AlB4N5 in I-4, #82, at p = 2 GPa / PET-OMAD-S (machine-learned potential) / average lattice thermal conductivity at 300 K: 165.6 W m⁻¹ K⁻¹ / κ_lat ⊥ c at 300 K: 167.2 W m⁻¹ K⁻¹ / lattice contribution to the c-axis thermal conductivity at 300 K: 162.5 W m⁻¹ K⁻¹ / isotopically pure lattice thermal conductivity κ_pure at 300 K, averaged over x, y and z: 177.2 W m⁻¹ K⁻¹
rock-salt ZnO in Fm-3m / DFT-PBEsol / average lattice thermal conductivity at 300 K: 9.630 W m⁻¹ K⁻¹ / isotopically pure lattice thermal conductivity κ_pure at 300 K, averaged over x, y and z: 9.756 W m⁻¹ K⁻¹ [measured: ZnO (wurtzite, P63mc): thermal conductivity = 60 W/(m K) (300 K)]